| crystal | system | theory | remark | result |
|---|---|---|---|---|
| gaseous As(CF3)3 | name: tris(trifluoromethyl)arsine | B2GP-PLYP-D3(BJ)//ωB97X-D3(BJ) | - | vertical ionization potential 11.37 eV; adiabatic ionization energy 10.49 eV |
| low-density amorphous InGaZnO4 (4.75 g/cm³) | Zn atom (bonded to 3 O; 2.52 Å from the defect) at interstitial H (charge -1; as a hydroxyl; nearest metals Zn at 2.5 Å, Zn at 2.5 Å, Zn at 3.2 Å, Ga at 3.6 Å and In at 3.6 Å) | LAK on r2SCAN geometries | such values missed their lab check; a learned potential made the glass; metals trap two of the electrons, and in HSE06 such forms are almost never as stable as charge +1 | QCC C_Q for Zn-67 25.4 MHz |
| electron-induced dipolar dissociation of gaseous SnBrI3 into Br⁻ and SnI3⁺ | - | CCSD(T)//ωB97X-D3(BJ) | not checked against measurements | thermodynamic energy threshold E_thr at 0 K 7.25 eV |
| OH-containing amorphous SiO2 (OH/Si molar ratio 1/6, cell composition Si36O75H6) | reaction Si-OH + NH3 → Si-NH2 + H2O of one molecule with one Si-OH bond, one 1.61 Å bond chosen for a low-energy saddle point, first coordination shell 4 O around the attacked Si and 1 H + 1 Si around the leaving O, whose bond angle is 125° | transition-state theory on r2SCAN+rVV10 | not checked against measurements; the glass is a bond-switching model; other bonds change too; rough, as the saddle's unstable mode wasn't resolved; no tunnelling or back reaction | reaction rate per bond at 400 °C in equilibrium with a gas reservoir at 1 bar (log10 of the value in s⁻¹) -3.3; reaction rate per bond at 900 °C in equilibrium with a gas reservoir at 1 bar (log10 of the value in s⁻¹) 0.1 |
| O–P bond cleavage in adsorbed PO, leaving O* and P*, on RuAl(100) with Al termination | - | r2SCAN+rVV10//rev-vdW-DF2 | not checked against measurements | Δ_rE for separately adsorbed species -0.79 eV |
| V_O + 2F near the interface of a-Al2O3 on bixbyite In2O3(001) | 4.7 Å inside the bixbyite In2O3 layer, measured from interface 1 | HISS | one site in one model; not checked against measurements | binding energy of 2 F relative to free atoms (positive = bound), in charge state 0 before and after 9.85 eV; binding energy (positive if bound) relative to 2 free F atoms (Fermi level at the VBM of bixbyite In2O3) 3.16 eV; binding energy (positive if bound) relative to 2 free F atoms (Fermi level at mid-gap of bixbyite In2O3) 6.71 eV; binding energy (positive if bound) relative to 2 free F atoms (Fermi level at the CBM of bixbyite In2O3) 9.85 eV |
| single nitrogen vacancy near the interface of fully strained Al0.5Ga0.5N on (0001)-oriented GaN | in GaN, 6.2 Å from interface 2 (GaN (000-1), N face, against Al0.5Ga0.5N), 4 Ga neighbours | hybrid DFT (HSE06) | one site in one model; this method missed its lab check | one third of the trace of the 69Ga hyperfine tensor A, atom with the most spin, charge state +2 71.8 MHz |
| antipolar orthorhombic (Pbca) Hf0.5Zr0.5O2 with Al on 6.25% of the cation sites and compensating vacancies on 1.56% of the O sites | clamped to the polar phase's (001) plane at -1% biaxial strain, in its own lowest orientation, one quasi-random Hf15Zr15Al2O63 cell | HSE06 on r2SCAN+rVV10 geometries | not checked against measurements | computed E_g (counting any defect levels) 5.39 eV |